low-density amorphous structure of InGaZnO$_4$ at 4.75 grams per cubic centimetre, Ga atom (bonded to 4 O; 3.61 Å from the defect) at an O vacancy holding two H (charge 0; as two H on metals; the missing O was bonded to 2 In and 1 Zn; nearest metals In at 2.1 Å, In at 2.5 Å, Zn at 2.5 Å, Zn at 2.6 Å and Zn at 3.7 Å) by DFT (r2SCAN) (remark: such values missed their lab check; a learned potential made the glass) → quadrupole coupling C_Q of ⁷¹Ga -13.8 MHz, field-gradient asymmetry η 0.82
a-In-Ga-O (cation ratio In:Ga = 3:1), Ga atom (with a share of the trapped electrons; neighbours O at 1.82, 1.88 and 2.00 Å; H at 1.55 Å; nearest metal Ga at 2.76 Å; 1.55 Å from the defect) at an O vacancy holding one H (charge -1; as H on metal; the missing O was bonded to 1 In and 2 Ga; nearest metals Ga at 1.7 Å, Ga at 1.9 Å, In at 2.0 Å, In at 3.2 Å and Ga at 3.2 Å) by HSE06 on r2SCAN geometries (remark: such values missed their lab check; a learned potential made the glass; it may ionize in a larger cell; metals trap two of the electrons, and in HSE06 such forms are almost never as stable as charge +1) → quadrupole coupling C_Q of ⁷¹Ga -33.2 MHz, field-gradient asymmetry η 0.69